Simulation summary

PBEsol gives rhombohedral La$_{2}$NiHgO$_{6}$ in R-3 a mean atomic volume of 13 A^3/atom.

PET-OMat-S (machine-learned potential) gives trigonal ordered Ba$_{0.5}$Sr$_{0.5}$Co$_{2}$O$_{4}$ in P-31m (remark: not the ground state; without LO-TO splitting) a top zone-centre optical mode of 637 1/cm.

PBEsol predicts that monoclinic MnAu$_{8}$Cu$_{2}$ in C2/m has a calculated energy band gap of 0.0 eV.

PBEsol gives cubic TiCuPtAl in F-43m (remark: without LO-TO splitting) a top zone-centre optical mode of 286 1/cm.

HSE06 predicts that tetragonal CoCuO$_{4}$ in I4$_{1}$md (at p = 16 GPa) has a D(E) averaged from about 0.4 eV below to about 0.4 eV above E$_{F}$ of 0.072 states/eV per atom, a spin polarization near the Fermi level of 67.94 % and a maximum site-projected spin moment of 0.887 Bohr magnetons.

WC gives cubic Nb$_{2}$CrRu in Fm-3m (remark: doubtful: it includes the strain energy of another functional's geometry) a formation energy from the elements of -0.1 eV/atom.

r2SCAN+D4 predicts that triclinic PN$_{2}$Cl$_{5}$ in P1 (remark: doubtful) has a hole eff. mass (directional harmonic avg.) of 5.311 m₀.

r²SCAN predicts that orthorhombic Ba$_{3}$SnO$_{4}$ in Pmm2 has a Hill-averaged shear modulus G$_{H}$ of 31.91 GPa, a VRH Young's modulus of 83.19 GPa, a Poisson's ratio ν$_{H}$ in the Hill approximation of 0.303, a longitudinal wave speed c$_{L}$ in a polycrystal of 4.249 km/s and a polycrystalline shear wave velocity of 2.257 km/s.

PBEsol gives hexagonal Hf$_{3}$Zr$_{3}$PtSb$_{2}$ in P-62m ((0001) in-plane biaxial strain of -1%) a calculated energy band gap of 0.0 eV.

PBEsol predicts that monoclinic Hf$_{2}$CoSi$_{2}$ in C2/m ((001) in-plane biaxial strain of -1.5%) has a mean atomic volume of 15 A^3/atom.

TM predicts that Sc2Se3 in Immm (on the lattice of Ag2Se3) has a D(E) averaged from about 0.2 eV below to about 0.2 eV above E$_{F}$ of 0.717 states/eV per atom.

LDA predicts that H2Pb2O3 in P-3m1 has a mean atomic volume of 14 A^3/atom.